Simulation summary

Compound, Space group, System, Method, Remark, Formation energy [eV]
InGa₇PSb₇, Cm, "V_{Ga}⁰ defect (site 7 of 7), 32-atom cell, chemical potentials of the pure elements", vdW-DF2, doubtful: it includes the strain energy of another functional's geometry, 0.68
Mg₆CoSn₂, P6̄2m, "Sn_{Mg}⁰ defect (13-fold site), 27-atom cell, chemical potentials of the pure elements", hybrid DFT (HSE06), doubtful: it includes the strain energy of another functional's geometry, -1.08
Nb2PtNi, I4/mmm, "neutral Nb vacancy, 36-atom cell, from the pure elements", DFT (r2SCAN), -, 2.15
Hg₄S₃Se, P3m1, "Hgᵢ⁰ defect, 48-atom cell, chemical potentials of the pure elements", DFT (LDA), doubtful: it includes the strain energy of another functional's geometry, 1.18
Cu₁₁Sb₃, Pm, "V_{Cu}⁰ defect (site 4 of 11), 28-atom simulation cell, Cu-rich chemical potentials", vdW-DF2, doubtful: it includes the strain energy of another functional's geometry, -0.67
PtCuAl₆, P4/mmm, "Cu_{Al}⁰ defect (site 1 of 3), 32-atom cell, chemical potentials of the pure elements", SevenNet-0 (machine-learned potential), -, 0.19
Sc₄IrCu₂Zn, R3̄m, "V_{Zn}⁰ defect, 32-atom cell, chemical potentials of the pure elements", DFT (LDA), doubtful: it includes the strain energy of another functional's geometry, 1.70
Hf₃VFe₈, R3m, "Vac_{Hf}⁰ defect (next to 12 Fe, 1 Hf and 3 V), 36-atom cell, chemical potentials of the pure elements", DFT (r2SCAN), doubtful, 3.49